MACE-MPA-0 (machine-learned potential) run on Pb1 Si5 Sn2 (space group Cmm2, orthorhombic) finished: V/N = 26 A^3/atom
PET-OMat-S (machine-learned potential) run on PtNiCu2Al4 (space group Pmm2), +4.5% shear strain between [001] and [010] finished: elastic strain energy = 2.190 meV atom⁻¹, tangential stress = 1.202 GPa
DFT (PBEsol) run on Ta1 W2 (space group Fmmm, orthorhombic), uniaxial [001] strain of +2.4% finished: DOS near E_F (about ±0.2 eV) = 0.443 states/eV per atom, mean Fermi speed = 7.801 10⁵ m/s, elastic strain energy = 8.322 meV atom⁻¹, uniaxial stress (tension positive) = 6.871 GPa
MACE-MPA-0 (machine-learned potential) run on cubic Laves phase YIr2, (001)-plane biaxial strain: -1.5% finished: elastic strain energy = 7.144 meV atom⁻¹, direction-averaged in-plane stress σ_ip (positive for tension) = -4.269 GPa
r²SCAN+D3(BJ) run on Mo1 S1 Se1 (space group P3m1, trigonal) finished: energy per atom referenced to the P-6m2-ordered phase with 35% unlike pairs = -2.220 meV atom⁻¹
PW91 run on O4 Si1 Sn1 (space group F-43m, cubic) finished: calculated minimum vertical band gap = 2.656 eV
MACE-MPA-0 (machine-learned potential) run on Fe7 Ni1 (space group Im-3m, cubic), uniaxially strained by +3% along [110], zero transverse strain finished: elastic strain energy = 10.69 meV atom⁻¹, uniaxial stress (tension positive) = 9.436 GPa
rev-vdW-DF2 run on C2 Ge1 Si3 (space group P3m1, trigonal), under 1.5 GPa pressure finished: DOS near E_F (about ±0.4 eV) = 0.220 states/eV per atom